Calculated properties

1. rhombohedral BaLi4As2 (space group R-3m): r2SCAN meta-GGA directionally averaged hole effective mass (harmonic mean) 0.429 m_e
2. Ga6P3As2Sb (space group P-4m2): DFT (PBEsol) directionally averaged hole effective mass (harmonic mean) 0.129 m_e, VRH shear modulus G 44.54 GPa, polycrystalline Young's modulus (Hill) 110.9 GPa, elastic stiffness coefficient c11 141.1 GPa, elastic stiffness coefficient c12 25.28 GPa
3. MgYNO (space group P4/mmm): DFT-LDA (remark: doubtful) directionally averaged hole effective mass (harmonic mean) 0.292 m_e
4. orthorhombic CaPbHf2O6 (space group Imm2): DFT (PBEsol) directionally averaged hole effective mass (harmonic mean) 1.728 m_e
5. CaBr2Cl2 (space group P-1): r²SCAN+D4 directionally averaged hole effective mass (harmonic mean) 1.743 m_e
6. monoclinic CaAuO2 (space group C2/m): WC directionally averaged hole effective mass (harmonic mean) 0.621 m_e
7. orthorhombic Be2Cd2SeTe3 (space group Fmm2): optPBE-vdW directionally averaged hole effective mass (harmonic mean) 0.249 m_e, VRH shear modulus G 21.29 GPa, polycrystalline Young's modulus (Hill) 55.40 GPa, isotropic Poisson ratio (VRH) 0.301, longitudinal wave speed cL in a polycrystal 3.766 km s⁻¹
8. NbRhGe (space group F-43m): DFT-LDA directionally averaged hole effective mass (harmonic mean) 0.389 m_e, VRH shear modulus G 76.93 GPa, polycrystalline Young's modulus (Hill) 204.8 GPa, elastic stiffness coefficient c11 277.0 GPa, elastic stiffness coefficient c12 164.8 GPa